DFT results

Q: What does PET-OMAD-S (machine-learned potential) give for BaNiO3-type TiBaSe$_{3}$ ([0001] axis strained uniaxially by +1%)?
A: The E$_{strain}$ is 0.658 meV atom⁻¹ and the σ$_{uniaxial}$ (tensile > 0) is 0.847 GPa.

Task: estimate the MACE-MPA-0 (machine-learned potential) result for Zn4SeTe2S (Cm) (+0.8% uniaxial strain along [001]).
Answer: E$_{strain}$ 0.294 meV atom⁻¹ and σ$_{uniaxial}$ (tensile > 0) 0.469 GPa

Task: estimate the r2SCAN result for Pb4CdS4Te (I4/m) (+1% uniaxial strain along [100], other dimensions held).
Answer: E$_{strain}$ 0.685 meV atom⁻¹ and σ$_{uniaxial}$ (tensile > 0) 0.899 GPa

Q: What does r2SCAN give for Cu$_{2}$RhTi (I4/mmm, #139) (+3% axial strain along [100] at fixed cross-section) (remark: doubtful)?
A: The E$_{strain}$ is 8.341 meV atom⁻¹.